Compound & Space group & System & experimental value & Theory & Remark & Result \\
\hline
Hf2S2TeSe & - & free-standing 2D crystal & - & PBEsol & - & cell parameter a 3.683 angstrom; average nearest-neighbor distance 2.597 angstrom; thickness t measured between outermost atomic centres 3.285 angstrom; average nearest-neighbor distance around Te (CN = 3) 2.881 angstrom; average nearest-neighbor distance around Se (CN = 3) 2.655 angstrom \\
LaAg2 & Imma & Cd substituting for Ag, 1 in 16 & - & PBEsol & - & cell parameter a 4.793 angstrom; unit cell dimension b 7.156 angstrom; c 8.182 angstrom; avg. dopant–NN distance (10 neighbors) 3.137 angstrom; ΔV_atom/V_atom 0.581 % \\
tetragonal spinel Mn3O4 & - & point defect Cu_Mn (site 1 of 2), 1 in 12 & - & PBE & not the ground state & cell parameter a 5.822 angstrom; c 9.376 angstrom; avg. dopant–NN distance (4 neighbors) 2.041 angstrom; ΔV_atom/V_atom -2.368 % \\
CuPt-ordered Ga2AsSb & R3m & - & - & PBEsol & - & cell parameter a 4.177 angstrom; c 20.48 angstrom; volumetric mass density 5.411 g/cm^3; average nearest-neighbor distance 2.513 angstrom; minimum distance between any two atoms 2.464 angstrom \\
GeSi2N4 & P2_1/m & point defect O_N (site 1 of 4), 1 in 16 & - & PBEsol & - & cell parameter a 7.801 angstrom; unit cell dimension b 2.963 angstrom; c 7.946 angstrom; avg. dopant–NN distance (3 neighbors) 1.888 angstrom; ΔV_atom/V_atom 1.711 % \\
Tl2Ga2Se3Te & P3m1 & - & - & PBE+D3(BJ) & - & cell parameter a 4.018 angstrom; c 16.34 angstrom \\
MoO2 & P6_3/mmc & - & MoO2 (P21/c): density 6.47 g/cm³ (given as specific gravity) & PBE+D3(BJ) & - & cell parameter a 2.815 angstrom; c 9.970 angstrom; volumetric mass density 6.213 g/cm^3; average nearest-neighbor distance 2.035 angstrom; average nearest-neighbor distance around Mo (CN = 6) 2.035 angstrom \\
HgCdSTe & P3m1 & - & - & r2SCAN & - & cell parameter a 4.418 angstrom; c 7.233 angstrom; volumetric mass density 6.420 g/cm^3; average nearest-neighbor distance 2.629 angstrom; minimum distance between any two atoms 2.536 angstrom \\